Simulation summary

HSE06 run on Nb3BiO9 [P2_1/m] finished: formation energy per atom = -2.45 eV per atom
r2SCAN run on Zn2Pt3Mg3 [Immm] finished: formation energy per atom = -0.72 eV per atom
r2SCAN+rVV10 run on InCd3AgS5 [P1] finished: formation energy per atom = -0.69 eV per atom
r2SCAN+rVV10 run on BeIrSr [P4/nmm] finished: formation energy per atom = -0.42 eV per atom
r2SCAN run on Ta3AlN4 [Pm-3m] finished: formation energy per atom = -0.86 eV per atom
r2SCAN+rVV10 run on GaY6Se5 [C2/m] finished: formation energy per atom = -1.89 eV per atom
HSE06 run on Ca2Zr3O8 [C2/m] finished: formation energy per atom = -3.43 eV per atom
r2SCAN+rVV10 run on ordered BeTe0.5Se0.5 [I-42d] finished: formation energy per atom = -0.67 eV per atom